Computed values

Q: What does PBEsol give for an unsupported Ø 0.44 nm nanowire with [111] axial orientation, made of Pt (space group Fm-3m) (7 atoms/cell)?
A: The average relaxation-induced bond strain with respect to the ideal as-cut geometry is -4.2 % and the maximum wire width measured from nucleus to nucleus is 3.0 Å.

Q: What does r²SCAN give for an unsupported Ø 0.56 nm nanowire with [100] axial orientation, made of NiAl (space group Pm-3m) (6-atom Al<sub>3</sub>Ni<sub>3</sub> repeat unit) (remark: magnetic here, unlike the bulk, perhaps spuriously)?
A: The average relaxation-induced bond strain with respect to the ideal as-cut geometry is -2.1 % and the maximum wire width measured from nucleus to nucleus is 4.2 Å.

Q: What does r²SCAN give for an unsupported Ø 0.48 nm nanowire with [001] axial orientation, made of TiSi (space group Pnma) (6-atom Ti<sub>3</sub>Si<sub>3</sub> repeat unit) (remark: partly reconstructed from the ideal cut; magnetic here, unlike the bulk, perhaps spuriously)?
A: The average relaxation-induced bond strain with respect to the ideal as-cut geometry is -1.4 % and the maximum wire width measured from nucleus to nucleus is 3.0 Å.

Q: What does r²SCAN give for an unsupported Ø 0.57 nm nanowire with [111] axial orientation, made of RhAl (space group Pm-3m) (10-atom Al<sub>5</sub>Rh<sub>5</sub> repeat unit)?
A: The average relaxation-induced bond strain with respect to the ideal as-cut geometry is -3.0 % and the maximum wire width measured from nucleus to nucleus is 4.6 Å.

Task: estimate the r²SCAN result for a free-standing 0.46 nm diameter [100] nanowire of Al3Sc (space group Pm-3m) (4 atoms per repeat, as Al3Sc) (remark: magnetic here, unlike the bulk, perhaps spuriously).
Answer: average relaxation-induced bond strain with respect to the ideal as-cut geometry -4.5 % and maximum wire width measured from nucleus to nucleus 2.7 Å